DFT results

| compound | symmetry | case | functional | remark | result |
|---|---|---|---|---|---|
| RbAg3Se2 | P-3m1 | neutral Ag interstitial, 36-atom cell | WC | - | computed widest gap near the Fermi level 1.148 eV; computed gap between filled and empty levels 0.000 eV |
| KCO₂H(100) slab | Cmcm | 5.8 Å thin film | LDA | - | surface energy 0.50 J/m2 |
| CuOSSc(11-20) slab | R-3m | 3.6 Å thin film | r2SCAN+rVV10 | - | electron affinity 3.53 eV |
| Al₅Ni₄Ru(101) slab | P4/m | 10.7 Å thin film | HSE | - | density of states within about 0.2 eV of the Fermi level 0.355 states/eV per atom |
| In₃Ti(100) slab | I4/mmm | 8.3 Å thin film | r2SCAN+SOC | - | surface energy 1.08 J/m2 |
| Al₂AuTi₃ | P4/mmm | - | r²SCAN | - | computed band gap 0.00 eV |
| Si₈Ti₇V | Pmmm | As_Si (next to 4 Si, 7 Ti and 1 V), sublattice concentration 1/16 | HSE | - | density of states within about 0.4 eV of the Fermi level 0.447 states/eV per atom |
| O₄PuSr | R-3m | Vac_O⁰ (10-fold site), 24-site supercell | GGA-PBEsol | doubtful | density of states within about 0.4 eV of the Fermi level 0.618 states/eV per atom; spin polarisation near the Fermi level 100 % |
| AgRb₂Se₄V(100) slab | Fddd | 7.4 Å thin film | r2SCAN+rVV10 | - | magnetic moment 0.10 μB/atom |
| BiPt₉Sn₂ | P4/mmm | Bi_Pt⁰ (site 4 of 4), 24-site supercell | r²SCAN | - | mean outward shift of the defect site's first shell of neighbours 0.078 Å; largest shift of a host atom 0.288 Å |
| Mg2SnSiAs4 | I-4 | (100) surface, 12.0 Å film | HISS | - | electron affinity 3.66 eV |
| Al₂AsGa₄Sb₅ | P3m1 | Bi_Sb (site 3 of 5), sublattice concentration 1/20 | HSE | - | computed gap between filled and empty levels 0.196 eV |
| As₆La₅Y(010) slab | C2/m | 19.3 Å thin film | vdW-DF3-opt1 | - | work function 3.48 eV |
| Rb2CdZn2S4 | C2/m | (010) surface, 7.7 Å film | GAM | - | electron affinity 3.09 eV |
| Ge₃Si₁₁ | Cm | - | GFN1-xTB (tight binding) | - | bulk modulus 82 GPa |
| CdHg₃Se₃Te | R3m | As_Te, sublattice concentration 1/4 | GGA-PBEsol | - | computed gap between filled and empty levels 0.000 eV |